{"compound": "MoCp2 adsorbed on Si-terminated tetragonal MoSi2(112)", "method": "r2SCAN+rVV10//rev-vdW-DF2", "remark": "the same calculation in rev-vdW-DF2 missed its lab check", "formation energy (against Mo(s), CH4(g) and H2(g)) [eV]": 11.46}
{"compound": "N_O in amorphous Ga-Zn oxide (Ga:Zn = 2:1)", "system": "relative to half a molecule each of N2 and O2, electron chemical potential at the CBM, O site with original nearest neighbours Ga at 1.84, 1.88 Å and Zn at 1.96 Å", "method": "DD-PBE0", "remark": "a learned potential made the glass; not checked against measurements, and a related check on crystals missed; a single hole may be bound too weakly; one site in one model", "formation energy (charge 0) [eV]": 4.83}